Simulation summary

hybrid DFT (HSE06) gives a (100)-oriented YAsO surface in Imm2 (t_film = 5.9 Å) (remark: doubtful: it includes the strain energy of another functional's geometry) a surface energy σ of 1.0 J/m^2.

hybrid DFT (HSE06) predicts that the (010) surface of BaAgBiSe3 in P21/m (4.3 Å film) has a surface energy σ of 0.3 J/m^2.

r2SCAN+rVV10 gives the (11-20) surface of CoCu2Al3 in P3m1 (5.4 Å film) (remark: doubtful: it includes the strain energy of another functional's geometry) a surface energy σ of 1.7 J/m^2.

hybrid DFT (HSE06) gives a (100)-oriented Ta4Rh5 surface in I4/mmm (t_film = 16.8 Å) (remark: doubtful: it includes the strain energy of another functional's geometry) a surface energy σ of 2.8 J/m^2.

HISS predicts that a (101)-oriented ScCuOS surface in P4/nmm (t_film = 16.5 Å) (remark: doubtful: it includes the strain energy of another functional's geometry) has a surface energy σ of 0.1 J/m^2.

DFT (r2SCAN) predicts that a (110)-oriented CdSn4Te5 surface in I4 (t_film = 7.0 Å) has a surface energy σ of 0.2 J/m^2.

DFT (r2SCAN) predicts that a (11-20)-oriented Co2Ni7 surface in P-31m (t_film = 4.2 Å) has a surface energy σ of 2.5 J/m^2.

MACE-MPA-0 (machine-learned potential) predicts that the (100) surface of Cs2NiH4 in I4/mmm (6.1 Å film) has a surface energy σ of 0.2 J/m^2.

r2SCAN+D3(BJ) predicts that a (100)-oriented ordered Mg0.75Zn0.25O surface in Imm2 (t_film = 3.5 Å) has a surface energy σ of 1.4 J/m^2.

PET-OMat-S (machine-learned potential) predicts that a (101)-oriented MnFe2Ni3 surface in P4/mmm (t_film = 9.5 Å) has a surface energy σ of 2.4 J/m^2.

DFT-PBEsol gives a (100)-oriented HfNiGe2 surface in Pmn2_1 (t_film = 5.8 Å) a surface energy σ of 1.5 J/m^2.

r2SCAN+D4 predicts that a (010)-oriented La6CuSe5 surface in C2/m (t_film = 19.1 Å) has a surface energy σ of 1.0 J/m^2.

optPBE-vdW predicts that a (11-20)-oriented RhNi2Te6 surface in P-31m (t_film = 6.7 Å) (remark: doubtful: it includes the strain energy of another functional's geometry) has a surface energy σ of 0.6 J/m^2.

DFT (r2SCAN) predicts that a (100)-oriented CoNbGe2 surface in P4/nmm (t_film = 5.5 Å) has a surface energy σ of 2.0 J/m^2.

DFT-PBEsol gives a (100)-oriented YIr2GaSi surface in P4/nmm (t_film = 10.2 Å) a surface energy σ of 1.9 J/m^2.

DFT-PBEsol predicts that a (100)-oriented HfTa2Nb2C5 surface in C2/m (t_film = 10.6 Å) has a surface energy σ of 2.6 J/m^2.

hybrid DFT (HSE06) predicts that a (001)-oriented V4AgTe8 surface in F-43m (t_film = 16.3 Å) (remark: doubtful: it includes the strain energy of another functional's geometry) has a surface energy σ of 0.3 J/m^2.

EAM (force field) predicts that a (100)-oriented FePt2Ni surface in I-4m2 (t_film = 7.4 Å) has a surface energy σ of 2.5 J/m^2.

PET-OMat-S (machine-learned potential) gives a (110)-oriented RhPtGe surface in F-43m (t_film = 6.1 Å) a surface energy σ of 1.5 J/m^2.

DFT-PBEsol predicts that a (10-10)-oriented Sn2NiF6 surface in P-3 (t_film = 15.2 Å) has a surface energy σ of 0.2 J/m^2.

DFT-PBEsol predicts that the (001) surface of MnCo2 in Cmcm (3.9 Å film) has a surface energy σ of 3.0 J/m^2.

SevenNet-l3i5 (machine-learned potential) gives a (10-10)-oriented surface of rubidium nickel tribromide (RbNiBr3) in P6_3/mmc (t_film = 18.8 Å) (remark: not the ground state) a surface energy σ of 0.1 J/m^2.

DFT-PBEsol gives a (100)-oriented BaLaNiRuO6 surface in I-4 (t_film = 8.3 Å) a surface energy σ of 1.1 J/m^2.

DFT (r2SCAN) predicts that a (100)-oriented FrK2NbO4 surface in I-42m (t_film = 9.7 Å) has a surface energy σ of 0.4 J/m^2.

vdW-DF-cx predicts that a (110)-oriented OsRuP4 surface in P2/m (t_film = 7.5 Å) (remark: doubtful: it includes the strain energy of another functional's geometry) has a surface energy σ of 2.0 J/m^2.

SevenNet-0 (machine-learned potential) gives a (110)-oriented Pd3Ni7 surface in C2/m (t_film = 10.4 Å) a surface energy σ of 1.8 J/m^2.

hybrid DFT (HSE06) predicts that a (11-20)-oriented Sc4Ru2ZnGa surface in R-3m (t_film = 6.9 Å) (remark: doubtful: it includes the strain energy of another functional's geometry) has a surface energy σ of 1.6 J/m^2.

DFT (r2SCAN) gives a (110)-oriented NiAlP surface in F-43m (t_film = 15.4 Å) a surface energy σ of 1.2 J/m^2.

r2SCAN+rVV10 predicts that a (001)-oriented Bi2SSe2 surface in Pnma (t_film = 17.3 Å) has a surface energy σ of 0.4 J/m^2.

optPBE-vdW predicts that a (010)-oriented Hf2NbVN4 surface in Cm (t_film = 6.2 Å) (remark: doubtful: it includes the strain energy of another functional's geometry) has a surface energy σ of 2.7 J/m^2.

EAM (force field) gives a (11-20)-oriented Ni2CuAl4 surface in R3m (t_film = 6.9 Å) a surface energy σ of 1.3 J/m^2.

MACE-MPA-0 (machine-learned potential) predicts that a (010)-oriented Cs2BeO2 surface in C2/m (t_film = 11.7 Å) has a surface energy σ of 0.1 J/m^2.